AM05 run on Nb2Rh2BiSb (space group P-4m2) finished: electronic density of states near the Fermi level (within about 0.4 eV) = 1.151 states/eV per atom, maximum site-projected spin moment = 0.000 Bohr magnetons